Calculated properties

## C22H30N4O2 (space group P-1, triclinic)
r²SCAN+rVV10 results
C 2p PDOS per atom integrated over occupied states: 2.8
occupied C 2p band centre relative to the VBM: -5.79 eV
H 1s PDOS per atom integrated over occupied states: 0.6
occupied H 1s band centre relative to the VBM: -6.06 eV
O 2p PDOS per atom integrated over occupied states: 4.6
occupied O 2p band centre relative to the VBM: -5.62 eV

## Ba2PtAg3In4 (space group P-4m2)
r2SCAN results
free-carrier plasma energy without interband screening: 4.45 eV
minimum unscreened ħω_p over polarizations: 3.39 eV
energy of the lowest plasmon mode: 9.53 eV
localised surface plasmon Q factor (−ε_1/ε_2) for 633 nm light: 0.98
opaque-surface solar absorptance α_sol: 33 %
VLT (10 nm film): 38 %